compound  symmetry  method  magnetisation [T]  spin polarisation at Fermi level [%]
Ti3AsTe3  P63/m  r2SCAN+rVV10  0.069  -24